| formula | system | functional | calculated band gap [eV] |
|---|---|---|---|
| WS2 | 2D sheet, uniaxially strained in-plane by +3.2%, normal to a shortest lattice vector, remaining dimensions unchanged | HSE06@PBE | 2.0 |